Calculated properties

bilayer of GaSe-type GaInSe2 (Se-In-Ga-Se from the bottom) on ZrSe2 in AbC AccA stacking, registry given bottom first, anions in caps, strained to a shared lattice constant a | optB86b-vdW (remark: not checked against measurements) | valence band maximum relative to the vacuum above -5.547 eV | conduction band minimum relative to the vacuum above -4.965 eV
bilayer of GaSe-type Ga2SSe (Se-Ga-Ga-S from the bottom) on GaS in AbbA CaaC stacking, registry given bottom first, anions in caps, strained to a shared lattice constant a | rev-vdW-DF2 with spin-orbit coupling (remark: not checked against measurements) | valence band maximum relative to the vacuum above (at 0.17 of the way from Γ to K) -6.159 eV | share of the valence band maximum on layer 1 from the bottom 37 % | share of the valence band maximum on layer 2 from the bottom 63 % | conduction band minimum relative to the vacuum above (at Γ) -4.441 eV | share of the conduction band minimum on layer 1 from the bottom 83 % | share of the conduction band minimum on layer 2 from the bottom 17 %
bilayer of MoSiGeN4 (N-Si-N-Mo-N-Ge-N from the bottom) in AbBcBbA BcCaCcB stacking, stacking sequence read from the bottom up, capital letters denote anions | rev-vdW-DF2 (remark: not checked against measurements) | valence band maximum relative to the vacuum above -5.943 eV | conduction band minimum relative to the vacuum above -5.019 eV
bilayer of GaSe-type GaInS2 (S-Ga-In-S from the bottom) on GaSe in AbbA CaaC stacking, registry given bottom first, anions in caps, strained to a shared lattice constant a | rev-vdW-DF2 (remark: not checked against measurements) | valence band maximum relative to the vacuum above -6.179 eV | conduction band minimum relative to the vacuum above -4.945 eV
a bilayer of HfSSe (Se-Hf-S from the bottom) on HfSe2 in AbC AbC stacking, sites lettered from the bottom, anions in capitals, strained to a common lattice | optB86b-vdW (remark: not checked against measurements) | valence band maximum relative to the vacuum above -5.516 eV | conduction band minimum relative to the vacuum above -5.168 eV
bilayer GaSe-type Ga2SeTe, AbbA BaaB stacking, top layer flipped relative to the bottom one so that Se faces Se, top layer Se-Ga-Ga-Te from the bottom, stacking sequence read from the bottom up, capital letters denote anions | HSE06 on r²SCAN+rVV10 geometries (remark: not checked against measurements) | valence band maximum relative to the vacuum above (at 0.07 of the way from Γ to K) -5.466 eV | share of the valence band maximum on layer 1 from the bottom 50 % | share of the valence band maximum on layer 2 from the bottom 50 % | conduction band minimum relative to the vacuum above (at Γ) -3.595 eV | share of the conduction band minimum on layer 1 from the bottom 50 % | share of the conduction band minimum on layer 2 from the bottom 50 %
antiparallel bilayer of H-WTe2 on PtS2 in AbC AcA stacking, registry given bottom first, anions in caps, strained to a shared lattice constant a | r²SCAN+rVV10 (remark: not checked against measurements) | valence band maximum relative to the vacuum above (at K) -4.875 eV | share of the valence band maximum on layer 1 from the bottom 0.00 % | share of the valence band maximum on layer 2 from the bottom 100 % | conduction band minimum relative to the vacuum above (at 0.50 of the way from Γ to M) -4.199 eV | share of the conduction band minimum on layer 1 from the bottom 91 % | share of the conduction band minimum on layer 2 from the bottom 9 %
single-layer ZrS2 stacked on polar single-layer Al2Se3 with the α-In2Se3 structure, 1×1 overlayer on a 1×1 polar substrate strained to fit, tetrahedral side up, substrate P↑ (toward ZrS2) | r²SCAN+rVV10 (remark: not checked against measurements; rough, as the gap is nearly or fully closed) | valence band maximum relative to the vacuum above (at 0.20 of the way from Γ to M) -5.309 eV | share of the valence band maximum on layer 1 from the bottom 100 % | share of the valence band maximum on layer 2 from the bottom 0.00 % | conduction band minimum relative to the vacuum above (at M) -5.308 eV | share of the conduction band minimum on layer 1 from the bottom 1 % | share of the conduction band minimum on layer 2 from the bottom 99 %